Computed values

Compound  Space group  Case  Functional  Formation energy [eV/atom]
La3Cu4ScO8  P63/mmc  -  DFT (r2SCAN)  -2.48
rhombohedral silver tantalate (AgTaO3)  R-3c  -  r2SCAN+rVV10  -2.27
triclinic LuS2  P-1  -  DFT (r2SCAN)  -1.90
orthorhombic Na2NiTe2  Immm  spin-unpolarized  r2SCAN+rVV10  -0.64
orthorhombic Pd2B  Pbcn  -  DFT (r2SCAN)  -0.27
TaNi2B2  I4/mmm  -  DFT (r2SCAN)  -0.55
calcite-type ScBO3  R-3c  -  DFT (r2SCAN)  -3.27
SiS2  Ibam  -  hybrid DFT (HSE06)  -0.76